- monolayer SnSe on Pd(110): r2SCAN+rVV10 with HSE06 band edges (remark: the sheet didn't stay whole; this method failed a lab check: a barrier's change between two contacts, against spectra) E_c − E_F at the interface 0.828 eV, E_F − E_v at the interface 0.717 eV
- Bi2Ru2O7 (110)/SiC (110) (F-43m): r2SCAN+rVV10 with HSE06 band edges (remark: this method failed a lab check: a barrier's change between two metals on one substrate) E_c − E_F at the interface 0.937 eV, E_F − E_v at the interface 1.29 eV
- Cu(111) on MgCO3(10−14) (calcite structure): r2SCAN+rVV10 with HSE06 band edges E_c − E_F at the interface 2.68 eV
- RhTe2 contact to ML PdSe2: r2SCAN+rVV10 with HSE06 band edges (remark: this method failed a lab check: a barrier's change between two contacts, against spectra) E_c − E_F at the interface 1.22 eV, E_F − E_v at the interface 1.03 eV
- BaSO4 (001)–Au (111) interface: r2SCAN+rVV10 with HSE06 band edges E_c − E_F at the interface 4.84 eV
- Fm-3m Al(111) on I41/a NbO2(101): r2SCAN+rVV10 with HSE06 band edges (remark: this method failed a lab check: a barrier's change between two metals on one substrate) E_c − E_F at the interface 0.366 eV, E_F − E_v at the interface 1.15 eV
- Cr on a Ga2AsSb (110) substrate: r2SCAN with HSE06 band edges (remark: this method failed a lab check: a barrier's change between two contacts on one III–V crystal; this method failed a lab check: a barrier's change between two nitrides or other such compounds on Si or Ge) E_c − E_F at the interface -0.0347 eV, E_F − E_v at the interface 0.446 eV
- Pb (100)/ZnF2 (100): r2SCAN+rVV10 with HSE06 band edges (remark: this method failed a lab check: a barrier's change between two metals on one substrate) E_c − E_F at the interface 0.438 eV, E_F − E_v at the interface 5.72 eV
- Eu on a Ga2AsSb (001) substrate: r2SCAN with HSE06 band edges (remark: this method failed a lab check: a barrier's change between two contacts on one III–V crystal; this method failed a lab check: a barrier's change between two nitrides or other such compounds on Si or Ge) E_c − E_F at the interface -0.236 eV, E_F − E_v at the interface 0.648 eV
- Pt (100)/MnO (100): r2SCAN+rVV10 with HSE06 band edges (remark: this method failed a lab check: a barrier's change between two metals on one substrate) E_c − E_F at the interface 1.21 eV, E_F − E_v at the interface 1.80 eV
- MoP (0001)/SnF3 (111), coincidence cell 3: r2SCAN+rVV10 with HSE06 band edges (remark: this method failed a lab check: a barrier's change between two metals on one substrate) E_c − E_F at the interface 1.32 eV, E_F − E_v at the interface 2.65 eV
- Bi3Se4 (0001)/CaSnF6 (01-12): r2SCAN+rVV10 with HSE06 band edges (remark: this method failed a lab check: a barrier's change between two metals on one substrate) E_c − E_F at the interface 1.61 eV, E_F − E_v at the interface 6.36 eV